DFT results

We ran r²SCAN on H solute at the Σ5(310)[001] STGB in fcc Cu (preferred segregation site, areal solute density 1/0.81 nm⁻²) and found that its minimum H-Cu distance from the solute is 1.77 Å, its net atomic charge of the H solute (Bader) is -0.29 e and its H solute Voronoi volume is 7.3 Å³.